Simulation summary

Crystal  Space group  Case  Functional  Density of states within about 0.4 eV of the Fermi level [states/eV per atom]
Hf2WIrO8  Cmm2  neutral tungsten-on-hafnium antisite (WHf) (site 1 of 2), 24 atoms/cell  DFT-PBEsol  0.343